Calculated properties

Task: estimate the HISS result for interstitial O near the interface of HfO2 on Si(001) (0.9 Å into the amorphous HfO2 from interface 2, the lower (001) face of Si against HfO2, bonded to 1 Hf + 1 Si at charge 0, bonded to 1 Hf + 1 Si at charge -2) (remark: one site in one model; one charge is only metastable; its rebonding leaves an atom further out short of a bond; the defect moves or rebonds away from this site; the same calculation in HSE06 missed its lab check).
Answer: E_t − E_v (0/-1), Si 3.69 eV

Task: estimate the DFT-HSE06 result for a Si dangling bond (backed by two Si and one O) with added O near the interface of HfO2/SiO2 on Si(001) (0.6 Å into the Si from interface 1, the upper (001) face of Si against SiO2) (remark: one site in one model; one charge is only metastable; a lower structure may be missing; the passivant also bonds to other atoms; the defect moves or rebonds away from this site; this method missed its lab check).
Answer: E_t − E_v (+1/0), Si 1.92 eV

Task: estimate the HISS result for interstitial H near the interface of SiO2 on Si(110) (1.3 Å into the amorphous SiO2 from interface 1, bonded to 2 Si at charge +1, bonded to 1 Si at charge -1) (remark: one site in one model; its rebonding leaves an atom further out short of a bond; its depth differs with its charge; the same calculation in HSE06 missed its lab check).
Answer: E_t − E_v (+1/-1), Si 1.09 eV

Q: What does DFT-r2SCAN give for a V_N–OH complex near the Si₃N₄/Si(001) interface (0.1 Å into the Si from interface 1) (remark: one site in one model; one charge is only metastable; the passivant doesn't stay bonded at the defect; the same calculation in HSE06 missed its lab check)?
A: The E_t − E_v (+2/0), Si is -0.44 eV, the E_t − E_v (+1/0), Si is -0.92 eV, the E_t − E_v (0/-1), Si is 2.21 eV, the E_t − E_v (0/-2), Si is 1.70 eV and the E_t − E_v (-1/-2), Si is 1.20 eV.